We ran r2SCAN+rVV10 on r2SCAN geometries on the recoil ejection of Cl from the surface of Cl-modified (100) Si (2×1 reconstruction, starting termination of one H per dimer atom, 0.8 Cl-for-H substitutions per nm²) (topmost Cl, bonded to 1 surface Si atom, initial velocity along the outward normal, 1.18 nm² supercell, T = 0 K) (remark: the same calculation in r2SCAN missed its lab check on differences between elements' cohesive energies) and found that its energy required to fully detach neutral Cl without re-optimisation of any atomic positions is 4.23 eV.